Calculated properties

Be₂SeS (#31) | r2SCAN+rVV10 | elastic shear modulus: 63 GPa | Young's modulus E: 154 GPa